Calculated properties

crystal  space group  system  method  remark  result
Pd5ScSb  P4/mmm  -  HSE12s+SOC  -  mean atomic volume 17.0 Å³/atom
Mo2TiWTe8  Pmm2  -  DFT (LDA)  doubtful: the cell's symmetry or starting geometry may have kept it from a lower structure  density of electronic states g(E) within roughly 0.4 eV on either side of the Fermi level 0.486 states/eV per atom
wurtzite MgSe  P63mc  -3% biaxial strain in the (10-10) plane  DFT (r2SCAN)  -  mean atomic volume 25.5 Å³/atom
SbF3 (Swarts reagent)  Ama2  pressurized to 2 GPa  r2SCAN+D3(BJ)  -  lowest Γ-point phonon frequency excluding acoustic modes (imaginary reported as negative) 60.34 cm^-1
CuAlSTe  I212121  -  PET-OMat-S (machine-learned potential)  -  bulk modulus 60 GPa
MnSrCs2I4Br2  I4/mmm  -  hybrid DFT (HSE06)  -  computed VBM–CBM gap 4.07 eV
AlNi2Y  P6_3/mmc  lattice parameters set to ScNi2Al values  MS-B86bl  -  computed VBM–CBM gap 0.00 eV
KNCO  R3m  -  PBE0  -  computed VBM–CBM gap 6.54 eV
Al2Cu2Pd2TiTa  P-4m2  -  hybrid DFT (HSE06)  -  computed VBM–CBM gap 0.00 eV
Al2BaSiSe6  P1  +2.4% (010) biaxial strain  MACE-MPA-0 (machine-learned potential)  -  lowest Γ-point phonon frequency excluding acoustic modes (imaginary reported as negative) 32.66 cm^-1
Co2Ru2YLaB4  C222  -  CHGNet 0.3.0 (machine-learned potential)  -  mean atomic volume 13.6 Å³/atom
CaAuZn2Sn  I4mm  -  HISS  -  computed VBM–CBM gap 0.00 eV
ScTaO4 (scandium orthotantalate)  I4_1md  -  PET-OMAD-S (machine-learned potential)  -  mean atomic volume 11.8 Å³/atom
SrAlZn2Ga  Imm2  -  DFT (PBEsol)  -  mean atomic volume 19.8 Å³/atom
BaTa2O6  P4/mmm  -  DFT (LDA)  -  mean atomic volume 13.7 Å³/atom
Ir2CdGe2  I4/mmm  -  hybrid DFT (HSE06)  -  formation energy from the elements -0.22 eV per atom